{"compound": "Mo2W2Na3O12", "space_group": "P4/mmm", "method": "r²SCAN", "volume per atom [A^3/atom]": 12.0}
{"compound": "Lu2TlAsSe2", "space_group": "P-3m1", "method": "r²SCAN", "E_form [eV per atom]": -1.59}
{"compound": "CsHgBi", "space_group": "I-4m2", "system": "no spin", "method": "GGA-PBE", "mass density [g/cm³]": 5.23, "cohesive energy of the solid [eV per atom]": 1.40}
{"compound": "LiEu3N2", "space_group": "R-3m", "method": "r²SCAN", "E_form [eV per atom]": -0.87}
{"compound": "TmSbTe", "space_group": "P4/nmm", "method": "GGA-PBE", "volume per atom [A^3/atom]": 27.7}
{"compound": "SiC2F5", "space_group": "C2/m", "method": "r2SCAN+rVV10", "computed band gap [eV]": 0.00}
{"compound": "U2V", "space_group": "P6/mmm", "method": "r²SCAN", "E_form [eV per atom]": -0.09}
{"compound": "Ta2Mo3B4", "space_group": "Pmmn", "system": "no spin", "method": "GGA-PBE", "mass density [g/cm³]": 11.17, "cohesive energy of the solid [eV per atom]": 7.27, "electronic density of states at the Fermi level N(EF) [per eV per atom]": 0.45}